Calculated properties

LaAuCu2 (space group R3m) / HSE06 / computed bandgap energy 0.00 eV
(1 1 0) NbPd2 surface (space group I4/mmm), 11.8 Å film / r2SCAN+rVV10 / computed bandgap energy 0.00 eV
(0001) CsMo3S3 surface (space group P63/m), 8.8 Å film / LDA / computed bandgap energy 0.17 eV
ordered HfTe1.5Se2.5 (space group Pm) / LDA / computed bandgap energy 0.00 eV